| compound | space group | system | method | remark | Tc (anisotropic Eliashberg, r2SCAN, any SOC correction included) [K] |
|---|---|---|---|---|---|
| Nb5P3 | I4/mcm | spin-orbit: if heavy | anisotropic Eliashberg theory in r2SCAN | - | 15.1 |
| vanadium monoboride | I41/amd | spin-orbit: if heavy | anisotropic Eliashberg theory in r2SCAN | - | 0.0 |
| C3Cl2Nb2Ti2 | R3m | - | anisotropic Eliashberg theory in r2SCAN | - | 2.0 |
| Be4Cu | I4/m | spin-orbit: if heavy | anisotropic Eliashberg theory in r2SCAN | - | 1.6 |
| NbBeSi | P63/mmc | spin-orbit: if heavy | anisotropic Eliashberg theory in r2SCAN | - | 0.7 |
| C5Mo2V4 | C2/m | spin-orbit: if heavy | anisotropic Eliashberg theory in r2SCAN | - | 2.3 |
| Y3CS | C2 | spin-orbit: if heavy | anisotropic Eliashberg theory in r2SCAN | - | 0.0 |
| AlCZr3 | Cmcm | - | anisotropic Eliashberg theory in r2SCAN | - | 0.6 |
| CuBeSi | F-43m | spin-orbit: if heavy | anisotropic Eliashberg theory in r2SCAN | - | 3.5 |
| Mo4N2H | P-3m1 | spin-orbit: if heavy | anisotropic Eliashberg theory in r2SCAN | - | 0.4 |
| GaNZr2 | P63/mmc | - | anisotropic Eliashberg theory in r2SCAN | - | 1.2 |
| ScNb3N3 | Pm-3m | spin-orbit: if heavy | anisotropic Eliashberg theory in r2SCAN | - | 2.2 |
| ScZr2 | Cmcm | spin-orbit: if heavy | anisotropic Eliashberg theory in r2SCAN | - | 6.9 |
| MoNb3TiV7 | Cm | - | anisotropic Eliashberg theory in r2SCAN | - | 0.8 |
| B2Mg6N | P-6m2 | spin-orbit: if heavy | anisotropic Eliashberg theory in r2SCAN | - | 32.2 |
| AlB2-type magnesium diboride | P6/mmm | - | anisotropic Eliashberg theory in r2SCAN | - | 38.6 |
| C2NNbTi2 | P-3m1 | spin-orbit: if heavy | anisotropic Eliashberg theory in r2SCAN | - | 6.1 |
| As3Ba4 | I-43d | spin-orbit: if heavy | anisotropic Eliashberg theory in r2SCAN | relaxed again to a volume 9% larger than its try's | 0.6 |
| Ge3Nb13 | Fm-3 | spin-orbit: if heavy | anisotropic Eliashberg theory in r2SCAN | - | 19.2 |
| AlFe5Si4 | P4/mmm | - | anisotropic Eliashberg theory in r2SCAN | - | 0.0 |
| Ca3BC17 | Amm2 | spin-orbit: if heavy | anisotropic Eliashberg theory in r2SCAN | - | 14.4 |
| Tc7C | R-3 | spin-orbit: if heavy | anisotropic Eliashberg theory in r2SCAN | - | 22.0 |
| NNbZr | P4/mmm | spin-orbit: if heavy | anisotropic Eliashberg theory in r2SCAN | - | 7.5 |
| CaC6 | R-3m | - | anisotropic Eliashberg theory in r2SCAN | - | 15.3 |
| C2Mo2Ti | R-3m | spin-orbit: if heavy | anisotropic Eliashberg theory in r2SCAN | - | 13.4 |
| N4ScZr3 | Pm-3m | - | anisotropic Eliashberg theory in r2SCAN | - | 6.3 |
| GaGeNi | F-43m | spin-orbit: if heavy | anisotropic Eliashberg theory in r2SCAN | - | 0.8 |
| Ti3NbN4 | P3m1 | - | anisotropic Eliashberg theory in r2SCAN | - | 9.1 |
| Y4Be4Al3Si | P-6m2 | spin-orbit: if heavy | anisotropic Eliashberg theory in r2SCAN | - | 8.1 |
| Fe7Ru2Si9 | P-3m1 | spin-orbit: if heavy | anisotropic Eliashberg theory in r2SCAN | - | 0.0 |
| CoNi4Si8Zn2 | I-4m2 | spin-orbit: if heavy | anisotropic Eliashberg theory in r2SCAN | - | 0.4 |
| BNNb2 | Cmcm | spin-orbit: if heavy | anisotropic Eliashberg theory in r2SCAN | - | 10.9 |